Simulation summary

At the HSE06 ΔSCF on r²SCAN+rVV10 geometries level, an N atom (bonded to 2 C and Hf; one of 2 alike) of intact adsorbed Hf(NMe2)4 on (001)-oriented anatase TiO2 after surface hydroxylation (4.7 × 10¹⁴ terminal OH groups/cm²) (surface coverage 0.78 nm⁻²) (remark: not checked against measurements; the real surface's full reconstruction is left out; at best metastable, as a reacted form is lower) shows a N 1s binding energy shift relative to N bonded to 2 C and one Hf in gas-phase TDMAH of -0.05 eV.
According to r²SCAN ΔSCF on r²SCAN+rVV10 geometries, an N atom (in C4H13HfN2O; bonded to 2 C and Hf; one of 2 alike) of the adsorbed product of the step O-Hf(NMe2)3* + H2O → O-Hf(NMe2)2(OH)* + HNMe2 (earlier: Hf(NMe2)4 binds at O-H and loses NMe2 as HNMe2) on (001)-oriented monoclinic HfO2 after surface hydroxylation (7.6 × 10¹⁴ OH/cm² in bridging sites) (surface coverage 0.95 nm⁻²) (remark: not checked against measurements; the product may have lower forms) has a N 1s binding energy shift relative to N bonded to 2 C and one Hf in gas-phase TDMAH of -0.50 eV, a ΔBE_initial(N 1s) relative to N bound to 2 C and Hf in gas-phase TDMAHf of 0.32 eV and a N 1s BE shift, final-state part (ref. N bonded to 2 C and Hf in TDMAH gas) of -0.82 eV.
At the HSE06 ΔSCF level, an N atom (bonded to 3 Si at 1.75 to 1.88 Å; 2.9 Å from the defect's centre; 2.0 Å into the amorphous Si4O5N2 from the interface) at an N vacancy (charge 0; spin moment 1 μB; 1.6 Å into the amorphous Si4O5N2 from the interface) in a stack of Si4O5N2 on Si(001) (remark: atoms' shifts narrowly missed their lab check; one small model of the interface; the mean of any spin-split line; the carrier is trapped on other atoms nearby) shows a N 1s XPS peak shift toward higher binding energy from the average position inside the amorphous Si4O5N2 before the defect is introduced of 0.09 eV.
At the HSE06 ΔSCF level, an N atom (bonded to 3 Si at 1.66 to 1.76 Å; 5.3 Å from the defect's centre; 5.4 Å into the amorphous Si3N4 from the interface at the metal face (0001) of Al0.25Ga0.75N) at an N vacancy (charge -1; 3.7 Å into the amorphous Si3N4 from the interface at the N face (000-1) of Al0.25Ga0.75N) in a stack of Si3N4 on the polar planes of Al0.25Ga0.75N (remark: atoms' shifts narrowly missed their lab check; one small model of the interface; includes this model's interface dipole) shows a shift in the nitrogen 1s core-electron binding energy from its mean inside the pristine Al0.25Ga0.75N of 0.30 eV.
At the r²SCAN ΔSCF level, K on Al's site in wurtzite AlN (space group P63mc) (charge -2, atom: N with 3 Al at 1.79 to 1.80 Å and 1 K at 2.37 Å, 2.4 Å from the defect) (remark: such values missed their lab check) shows a change in nitrogen 1s binding energy from its perfect-crystal value of -2.44 eV, an initial-state term of ΔEB(N 1s) (defective minus perfect crystal) of -2.42 eV and a final-state term of the N 1s CLS (referenced to the defect-free bulk) of -0.02 eV.
At the r²SCAN ΔSCF on r²SCAN+rVV10 geometries level, an N atom (in Cl5H5HfN3Si2; bonded to 2 H and Hf; accepting an H bond from N) of the adsorbed product of the step Hf-N-H* + Si2Cl6 → Hf-N-Si(SiCl3)Cl2* + HCl (earlier: HfCl4 binds at N-H and loses Cl as HCl, then NH3 replaces the grafted group's Cl with NH2, releasing HCl (three times); SiCl3 = trichlorosilyl) on β-Si3N4(0001) slab terminated by 6.0 NH2 and 6.0 NH per square nanometer of surface (surface coverage 0.67 nm⁻²) (remark: not checked against measurements; the product may have lower forms) shows a shift in N 1s core ionisation energy relative to nitrogen attached to 3 H in NH3 gas of -4.26 eV, a N 1s initial-state shift vs. N bound to 3 H in NH3(g) of -1.53 eV and a N 1s final-state shift (screening part only) vs. N bonded to 3 H in NH3(g) of -2.73 eV.
According to r²SCAN ΔSCF on r²SCAN+rVV10 geometries, an N atom (in C8H20HfN2; bonded to 2 C and Hf; one of 2 alike) of the adsorbed product of the step O-H* + O-Hf(NEt2)3* → (O)2Hf(NEt2)2* + HNEt2 (earlier: Hf(NEt2)4 binds at O-H and loses NEt2 as HNEt2) on amorphous SiO2 with 4.1 OH per nm² (coverage 0.69 per nm²) (remark: not checked against measurements; one small patch, and a learned potential made the glass; the surface is metastable, as it has a lower form; the product may have lower forms) has a N 1s binding energy shift with respect to N bonded to 2 C and Hf in gas-phase tetrakis(diethylamido)hafnium of 0.16 eV and an initial-state part of the N 1s shift (relative to N bonded to 2 C and Hf in gaseous Hf(NEt2)4) of 0.58 eV.
According to PBEsol ΔSCF on r²SCAN+rVV10 geometries, an N atom (bonded to 2 C and Si, and to Ta of the surface; one of 2 alike) of intact adsorbed SiH2(NEt2)2 on distorted, bare (100) slab of cubic TaN (surface coverage 0.65 nm⁻²) (remark: not checked against measurements; the thin slab distorts; the surface is metastable, as it has a lower form; the slab is probably too thin, so it may be 0.4 eV off; the hole is probably overscreened in this small cell) has a core-level N 1s binding-energy shift (relative to N bonded to 2 C and Si in gaseous SiH2(NEt2)2, after adding the adsorbate-free surface's work function) of -0.29 eV.
At the PBEsol ΔSCF on HSE06 geometries level, an N atom (bonded to 3 Si at 1.85 to 1.87 Å and 1 Se at 1.93 Å; bonded to the added Se; 3.4 Å into the amorphous Si3N4 from the interface) at an N dangling bond (backed by two Si) with Se in place of the N (charge +2; 5.3 Å into the amorphous Si3N4 from the interface) in a stack of SiO2 on Si3N4 (remark: atoms' shifts narrowly missed their lab check; one small model of the interface) shows a ΔBE (N 1s, same atom, with defect minus without) of 2.13 eV, a N 1s binding-energy shift excluding final-state screening, vs. the same atom with no defect of 2.87 eV and a screening part of the defect-induced N 1s core-level shift (same atom, with vs. without the defect) of -0.74 eV.
At the PBEsol ΔSCF on r²SCAN geometries level, B on N's site next to O on N's site in h-BN (space group P63/mmc) (at the measured lattice, charge +1, atom: N with 3 B at 1.41 to 1.47 Å, 2.5 Å from the defect) (remark: such values missed their lab check) shows a change in nitrogen 1s binding energy from its perfect-crystal value of 1.31 eV.
At the HSE06 ΔSCF level, an N atom (bonded to 1 H at 1.01 Å and 2 Si at 1.68 to 1.72 Å; 3.2 Å from the defect's centre; 5.0 Å into the amorphous Si3N4 from the other interface) at an N vacancy (charge +1; 4.2 Å into the amorphous Si3N4 from the interface) in a stack of Si3N4/Si(111) (remark: atoms' shifts narrowly missed their lab check; one small model of the interface; atoms move off their sites) shows a N 1s XPS peak shift toward higher binding energy from the average position inside the amorphous Si3N4 before the defect is introduced of 0.51 eV.
According to HSE06 ΔSCF on r²SCAN+rVV10 geometries, an N atom (in C2H6N; bonded to 2 C, and to 2 Zn of the surface) of the adsorbed product of the step SiH(NMe2)3 → SiH(NMe2)2* + NMe2* on ZnO(10-10) (wurtzite, clean surface) (surface coverage 0.75 nm⁻²) (remark: not checked against measurements; the product may have lower forms) has a N 1s core-level shift (CLS) referenced to N with 2 C and one Si as bonded neighbors in the free tris(dimethylamino)silane (3DMAS) molecule of -0.93 eV.
According to r²SCAN ΔSCF on HSE06 geometries, an N atom (bonded to 3 Si at 1.72 to 1.73 Å; 2.8 Å from the defect's centre; 3.5 Å into the amorphous Si3N4 from the interface at the Ga face (0001) of GaN) at an N vacancy (charge +3; 5.1 Å into the amorphous Si3N4 from the interface at the Ga face (0001) of GaN) in a stack of Si3N4 on the polar planes of GaN (remark: atoms' shifts narrowly missed their lab check; one small model of the interface; includes a wider rearrangement of the stack; a lower structure may be missing; includes this model's interface dipole) has a shift in the nitrogen 1s core-electron binding energy from its mean inside the pristine GaN of 1.32 eV.
At the PBEsol ΔSCF on r²SCAN+rVV10 geometries level, an N atom (bonded to 2 H and C, and to Ir of the surface; donating 2 H bonds to O) of intact adsorbed MeNH2 on (2×2)-O_fcc/Ir(111) at θ_O = 0.25 (surface coverage 0.98 nm⁻²) (remark: not checked against measurements) shows a core-level N 1s binding-energy shift (relative to N bonded to 2 H and C in gaseous MeNH2, after adding the adsorbate-free surface's work function) of 0.50 eV.
According to RPBE ΔSCF on r²SCAN+rVV10 geometries, an N atom (in C2H6N; bonded to 2 C, and to Ti of the surface) of the adsorbed product of the step HfCp(NMe2)3 → Hf(C5H5)(NMe2)2* + NMe2* on pristine TiN (100) facet (surface coverage 0.86 nm⁻²) (remark: not checked against measurements; the program warned about the relaxation's electronic state; the product may have lower forms; the hole is probably overscreened in this small cell) has a core-level N 1s binding-energy shift (relative to N bonded to 2 C and Hf in gaseous HfCp(NMe2)3, a mean over 3 such atoms, after adding the adsorbate-free surface's work function) of -2.26 eV.
At the PBEsol ΔSCF on r²SCAN+rVV10 geometries level, an N atom (in C2H7NSi; bonded to 2 C and Si; accepting an H bond from O) of the adsorbed product of the step O-H* + O-SiH(NMe2)2* → (O)2SiH(NMe2)* + HNMe2 (earlier: SiH(NMe2)3 binds at O-H and loses NMe2 as HNMe2) on a-InGaZnO4 (6.9 OH/nm²) (surface coverage 0.86 nm⁻²) (remark: not checked against measurements; one small patch, and a learned potential made the glass; the surface is metastable, as it has a lower form; the product may have lower forms) shows a N 1s core-level shift (CLS) referenced to N with 2 C and one Si as bonded neighbors in the free tris(dimethylamino)silane (3DMAS) molecule of -0.71 eV.
At the PBEsol ΔSCF on r²SCAN+rVV10 geometries level, an N atom (in C12H30HfN3; bonded to 2 C and Hf; one of 3 alike) of reacted Hf(NEt2)4 (split into C12H30HfN3 (on O) and C4H10N (on Mo)) on Mo(110), with half a layer of O in threefold hollows (2×1) (coverage 0.55 per nm²) (remark: not checked against measurements; other products may be lower) shows a core-level N 1s binding-energy shift (relative to N bonded to 2 C and Hf in gaseous Hf(NEt2)4, after adding the adsorbate-free surface's work function) of 0.05 eV.
At the HSE06 ΔSCF on r²SCAN+rVV10 geometries level, an N atom (in C9H17N2O3Zr; bonded to 2 C and Zr, and to Zr of the surface; one of 2 alike) of the adsorbed product of the step O-Zr(C5H5)(NMe2)2* + O3 → O-Zr(C5H5)(NMe2)(NMeCH2-OOOH)* (earlier: ZrCp(NMe2)3 binds at O-H and loses NMe2 as HNMe2) on hydroxylated monoclinic ZrO2(-111), with 4.5 bridging OH per nm² (coverage 0.75 per nm²) (remark: not checked against measurements; the product may have lower forms) shows a N 1s core-level binding-energy shift relative to N bonded to 2 C and Zr in gaseous ZrCp(NMe2)3, averaged over 3 such atoms of -0.01 eV.
At the PBEsol ΔSCF on r²SCAN+rVV10 geometries level, an N atom (in C2H6N; bonded to 2 C, and to 2 Pt of the surface) of the adsorbed product of the step SiMe3* → SiMe2* + Me* (earlier: SiMe3(NMe2) dissociates at its bond to NMe2) on adsorbate-free Pt (111) facet (surface coverage 0.94 nm⁻²) (remark: not checked against measurements; the program warned about the relaxation's electronic state; the product may have lower forms) shows a core-level N 1s binding-energy shift (relative to N bonded to 2 C and Si in gaseous SiMe3(NMe2), after adding the adsorbate-free surface's work function) of 0.70 eV.
According to r²SCAN ΔSCF on r²SCAN+rVV10 geometries, an N atom (bonded to 2 H and C, and to Al of the surface; donating 2 H bonds to O) of intact adsorbed aniline on hydroxylated α-Al2O3(1-102), with 4.1 terminal OH and 4.1 bridging OH per nm² (coverage 0.82 per nm²) (remark: not checked against measurements) has a N 1s binding energy shift relative to N bonded to 2 H and C in gas-phase aniline of -0.74 eV, an initial-state part of the N 1s shift (relative to N bonded to 2 H and C in gaseous aniline) of 0.49 eV and a final-state (screening) part of the N 1s shift (relative to N bonded to 2 H and C in gaseous aniline) of -1.23 eV.
According to PBEsol ΔSCF on r²SCAN+rVV10 geometries, an N atom (in C2H6N; bonded to 2 C, and to Si of the surface) of reacted Ti(NMe2)4 (split into C6H18FN3Ti (with F from the slab, with no bond to the surface) and C2H6N (on Si)) on Si(100)-(2×1), with one F on each dimer atom (coverage 0.85 per nm²) (remark: not checked against measurements; other products may be lower) has a N 1s binding energy minus that of N bonded to 2 C and Ti in gas-phase Ti(NMe2)4 of 1.30 eV.
According to PBEsol ΔSCF on r²SCAN geometries, an N atom (bonded to 4 Ti at 2.04 to 2.20 Å and 1 Hf at 2.30 Å; 2.1 Å from the defect's centre; in the electrode's outer plane against the amorphous HfO2) at a Ti vacancy (in the electrode's outer plane against the amorphous HfO2) in a stack of amorphous HfO2 and amorphous SiO2 between TiN(001) electrodes with 1.7 more O per nm² (remark: atoms' shifts narrowly missed their lab check; one small model of the interface; the stack has a lower, rebuilt form) has a ΔBE (N 1s, same atom, with defect minus without) of -0.59 eV, a N 1s binding-energy shift excluding final-state screening, vs. the same atom with no defect of -0.54 eV and a screening part of the defect-induced N 1s core-level shift (same atom, with vs. without the defect) of -0.05 eV.
At the HSE06 ΔSCF on r²SCAN+rVV10 geometries level, an N atom (bonded to 2 C and Si) of intact adsorbed SiMe2(NMe2)2 on pristine Si0.5Ge0.5(100) with buckled dimers in a p(2×2) arrangement (surface coverage 0.82 nm⁻²) (remark: not checked against measurements; one random arrangement of the alloy; at best metastable, as a reacted form is lower) shows a ΔBE(N 1s) relative to N bonded to 2 C and 1 Si in Me2Si(NMe2)2(g) of 0.84 eV.
At the r²SCAN ΔSCF on r²SCAN+rVV10 geometries level, an N atom (in NH2; bonded to 2 H, and to 2 W of the surface) of the adsorbed product of the step NH3 → NH2* + H* (NH3 dissociates at a bond to H) on p(2×1)-O/W(110) (0.5 ML, threefold hollow) (surface coverage 0.88 nm⁻²) (remark: not checked against measurements; the product may have lower forms) shows a XPS chemical shift of N 1s vs. N bonded to 3 H in NH3(g) (adsorbate-free surface work function added) of -2.28 eV, a N 1s binding-energy shift excluding final-state relaxation, with the pre-adsorption surface work function added (reference: N bonded to 3 H in gas-phase NH3) of 1.93 eV and a final-state (FS) term of the N 1s CLS (ref. N bound to 3 H in NH3 gas, adsorbate-free surface WF added) of -4.21 eV.